With r²SCAN, we obtain for an In atom (bonded to 5 O; 3.45 Å from the defect) at an O vacancy (charge 0; the missing O was bonded to 1 Ga and 2 Zn; nearest metals Zn at 1.6 Å, Ga at 1.7 Å, Zn at 1.8 Å, Zn at 2.7 Å and Zn at 3.3 Å) in amorphous InGaZnO₄ (remark: such values missed their lab check, which had only other elements; a learned potential made the glass) a quadrupole coupling C_Q of ¹¹⁵In of -155 MHz and a field-gradient asymmetry η of 0.72.